DFT results

With PET-OMAD-S (machine-learned potential), we obtain for C1 N1 Sc1 Ti1 (R3m) (remark: without LO-TO splitting) a highest-frequency Γ mode without LO–TO splitting of 701 cm⁻¹.
Calculations on Bi1 Sb1 Se2 Te1 (R3m) with revPBE+D3(BJ) yield an enthalpy of formation of -0.25 eV atom⁻¹.
With GGA-PBEsol, we obtain for a sheet of ZrSe2 a cell length a of 3.740 Å, a mean nearest-neighbour distance of 2.676 Å, a thickness excluding van der Waals radii of 3.161 Å and a mean separation ⟨d⟩ between selenium and its 3 closest neighbors of 2.676 Å.
With GGA-PBE, we obtain for the (001) surface plane of Ni3 Pt1 (C2/c) (7.3 Å film) a mean nearest-neighbour distance of 2.482 Å, a vertical distance between the film's topmost and bottommost nuclei of 5.567 Å and a minimum interatomic distance of 2.452 Å.
With revPBE, we obtain for a (10-10) film of RuAl2 (about 15 Å thick ({211} on the underlying cubic axes), with Si for the outermost Al) a calculated electronic band gap of 0.00 eV.
Calculations on the (101̄0) surface plane of wurtzite magnesium oxide (8.6 Å film) with GGA-PBEsol yield an ionization energy of 5.50 eV. As measured, MgO (Fm-3m) has an ionisation energy of 6.7 eV (MIES).
With r²SCAN, we obtain for the neutral V(Li) defect in full-Heusler LiPd₂Ge (32-atom cell) an electronic density of states near the Fermi level (within about 0.4 eV) of 0.460 states/eV per atom.
With SevenNet-l3i5 (machine-learned potential), we obtain for the neutral Oᵢ defect in Ge1 S4 Sb2 (R3m) (28-atom cell, from the pure elements) (remark: doubtful: it includes the strain energy of another functional's geometry) a formation energy E_f of -0.99 eV.
With MEAM (force field), we obtain for the (100) surface plane of Co3 Cu1 (I4/mmm) (7.0 Å film) an E_surf of 1.89 J/m2.
Calculations on the neutral V(Ni) defect (site 1 of 2) in Co1 Ni3 Si8 (C2/m) (36-atom cell) with GGA-PBE yield a mean outward relaxation of the nearest neighbours around the defect of -0.118 Å and a maximum host-atom displacement Δr_max of 0.152 Å.
With r2SCAN+rVV10, we obtain for the Sn(As) defect (site 4 of 5) in Al7 As5 P2 (R3m) (1 in 15) (remark: doubtful: the moment doesn't fit the electron count, so bands are partly filled on this k-mesh) a total magnetic moment per cell of 0.556 μB and a maximum site-projected spin moment of 0.069 μB.
With HSE06@PBE, we obtain for the (100) surface plane of beta-GaAlO₃ (C2/m) (11.8 Å film) a CBM depth below vacuum of 3.45 eV.
With DFT-LDA, we obtain for the (112̄0) surface plane of As1 Ga3 P2 (P3m1) (3.9 Å film) (remark: doubtful: it includes the strain energy of another functional's geometry) an E_surf of 0.78 J/m2.
With r²SCAN, we obtain for Ga substituting for Si (site 2 of 4) in SnSi7 (P-4m2) (1 in 28) a calculated largest energy gap near the Fermi level of 0.339 eV and a calculated electronic gap between occupied and empty levels of 0.000 eV.
With PET-MAD-S 1.6 (machine-learned potential), we obtain for the (010) surface of YScInN3 (Imm2) (4.7 Å film) an E_surf of 1.05 J/m2.
Calculations on InGaO3 (Pna21) with GGA-PBE yield a mean separation ⟨d⟩ between gallium and its 6 closest neighbors of 2.040 Å.
Calculations on Hf1 S10 Sn4 (C2/m) with MACE-MPA-0+D3(BJ) (machine-learned potential) (remark: without LO-TO splitting) yield a highest-frequency Γ mode without LO–TO splitting of 332 cm⁻¹.
Calculations on the (100) surface of MgPb (Pmma) (10.7 Å film) with r2SCAN+rVV10 (remark: doubtful: the k-mesh, or the interpolation on it, may be too coarse) yield an electronic density of states near the Fermi level (within about 0.2 eV) of 0.416 states/eV per atom.
With GGA-PBEsol, we obtain for the (100) surface plane of Al2 As2 Ga3 P3 (Imm2) (5.9 Å film) an ionization energy of 5.32 eV.
Calculations on the neutral V(O) defect (site 4 of 5) in ordered Mg₀.₂Zn₀.₈O (R3m) (30-atom cell, from the pure elements) with MACE-MPA-0 (machine-learned potential) yield a formation energy E_f of 4.29 eV.
Calculations on a sheet of Janus PtSSe (P3m1) (1 layer) with DFT-LDA yield a cleaving energy of 0.39 J/m2.
With GGA-PBE, we obtain for Ge6 Hf3 Ni7 Zr1 (R3̄m) a crystallographic density D_x of 9.836 g/cm3, a mean nearest-neighbour distance of 2.540 Å, a cell length a of 11.26 Å, a c-axis length of 6.797 Å, a mean separation ⟨d⟩ between hafnium and its 12 closest neighbors of 2.819 Å and a mean separation ⟨d⟩ between zirconium and its 12 closest neighbors of 2.844 Å.
With PBE+D3, we obtain for the (010) surface plane of Ba1 S2 Sn1 (P2₁/c) (18.0 Å film) a calculated E_g^dir of 1.798 eV. Measurements on bulk Ba1 S2 Sn1 (monoclinic, P21/c) find a band gap of 2.4 eV.
Calculations on the (010) surface plane of Au1 Cu1 Sn2 (Imm2) (15.7 Å film) with DFT-LDA yield a vacuum work function of 4.73 eV.
Calculations on Cl substituting for Se in a sheet of MoSSe (14.3% Cl) with HSEsol (remark: doubtful) yield a vacuum work function of 3.92 eV.
Calculations on Ir1 Pt1 Si2 (P2₁/m) with GGA-PBE yield a minimum interatomic distance of 2.407 Å.
With rev-vdW-DF2, we obtain for Mo1 Se6 Te2 W3 (P3m1) a cell length a of 3.360 Å and a c-axis length of 26.64 Å.
With PET-OMat-S (machine-learned potential), we obtain for the (112̄0) surface plane of B1 Ga1 N1 Sb1 (R3m) (7.0 Å film) an E_surf of 0.34 J/m2.
With HSE, we obtain for the (112̄0) surface plane of Al1 Ga2 N3 (P3m1) (4.8 Å film) an ionization energy of 6.19 eV.
With GGA-PBEsol, we obtain for the (001) surface plane of Al2 Ni1 (Immm) (12.0 Å film) (remark: doubtful: it includes the strain energy of another functional's geometry) an E_surf of 1.81 J/m2.
Calculations on the neutral v(Mn) defect in Mn1 O4 V1 (Cmmm) (24-atom cell) with HSE yield a total magnetic moment per cell of 9 μB and a maximum site-projected spin moment of 2.537 μB.
Calculations on a 2D sheet of Bi1 Ge1 In1 Te4 (R3m) (1 layer) with rVV10 yield an enthalpy of formation of -0.12 eV atom⁻¹.